{"formula": "thermal ALD of Ni2Al3 on Al-terminated Ni2Al3(10-11) from Ni(iPr-dad)2, then AlH3(N(CH3)3)", "case": "doses: 10 Pa for 2 s then 100 Pa for 10 s, with 5 s purges, iPr-dad: 1,4-diisopropyl-1,4-diazabutadiene", "xc": "a mean-field microkinetic model on r2SCAN+rVV10//rev-vdW-DF2 (worse than guessing on published processes)", "remark": "this model missed its lab check; the precursor already loosens a ligand as it lands; the model has no sink for the precursor's carbon, so any that stays limits growth; the cycles deposit an excess of the co-reactant's metal, with solid AlN favoured; the co-reactant alone keeps depositing its own metal", "net number of Al atoms deposited per unit area per cycle at 100 °C [atoms/nm²]": 32, "net number of Ni atoms deposited per unit area per cycle at 100 °C [atoms/nm²]": 0.00, "net number of Al atoms deposited per unit area per cycle at 300 °C [atoms/nm²]": 100000, "net number of Ni atoms deposited per unit area per cycle at 300 °C [atoms/nm²]": 0.00}
{"formula": "thermal ALD of CuAl2 on Al/Cu-terminated θ-CuAl2(101) from Cu(hfac)(vtms), then AlI3, then H2", "case": "doses: 10 Pa for 2 s then 100 Pa for 10 s then 100 Pa for 10 s, with 5 s purges, hfac: hexafluoroacetylacetonate, vtms: vinyltrimethylsilane, SiC5H12", "xc": "a mean-field microkinetic model on r2SCAN+rVV10//rev-vdW-DF2 (worse than guessing on published processes)", "remark": "this model missed its lab check; the precursor already loosens a ligand as it lands; the model has no sink for the precursor's carbon, so any that stays limits growth; saturation is unsure, as dense layers rebuild the surface; no growth of CuAl2, with solid Al2O3 favoured; that may be false, as this functional puts deposition too far uphill", "net number of Al atoms deposited per unit area per cycle at 400 °C [atoms/nm²]": 0.0076, "net number of Cu atoms deposited per unit area per cycle at 400 °C [atoms/nm²]": 0.017}
{"formula": "thermal ALD process for NiAl with Ni(CH2CHCH2)2 as the first precursor and AlH(CH3)2 as the second reactant on Al-terminated NiAl(100)", "case": "doses: 10 Pa for 2 s then 100 Pa for 10 s, with 5 s purges", "xc": "a mean-field microkinetic model on r2SCAN+rVV10//rev-vdW-DF2 (worse than guessing on published processes)", "remark": "this model missed its lab check; growth from the precursor alone may be false; the model has no sink for the precursor's carbon, so any that stays limits growth; saturation is unsure, as dense layers rebuild the surface; the cycles deposit an excess of the co-reactant's metal, with solid C favoured; the co-reactant alone keeps depositing its own metal", "net number of Al atoms deposited per unit area per cycle at 200 °C [atoms/nm²]": 390, "net number of Ni atoms deposited per unit area per cycle at 200 °C [atoms/nm²]": 0.00, "net number of Al atoms deposited per unit area per cycle at 300 °C [atoms/nm²]": 28000, "net number of Ni atoms deposited per unit area per cycle at 300 °C [atoms/nm²]": 0.00, "net number of Al atoms deposited per unit area per cycle at 400 °C [atoms/nm²]": 1e+06, "net number of Ni atoms deposited per unit area per cycle at 400 °C [atoms/nm²]": 0.058}